a single Au adatom at an A step (with a square microfacet) of Pt(111) was studied in transition-state theory on RPBE with PBEsol's prefactor (remark: the same calculation in r2SCAN+rVV10 missed its lab check on barriers; the prefactor is assumed, and may be tenfold off), where its step-down rate per path via exchange with a step-edge atom at 25 °C equals 22 s⁻¹, its step-down rate per path via exchange with a step-edge atom at 100 °C equals 3200 s⁻¹, its step-down rate per path via exchange with a step-edge atom at 250 °C equals 950000 s⁻¹ and its step-down rate per path via exchange with a step-edge atom at 400 °C equals 2.2e+07 s⁻¹.
Within r²SCAN+rVV10, monoclinic (P21/c) Hf0.5Zr0.5O2 with La on 6.25% of the cation sites and Ta on 6.25% of the cation sites (clamped to the polar phase's (001) plane at +2% biaxial strain, in its own lowest orientation, one quasi-random Hf14Zr14La2Ta2O64 cell) (remark: not checked against measurements) is found to have a film energy relative to the polar orthorhombic phase (Pca2_1) film of -51.7 meV per formula unit.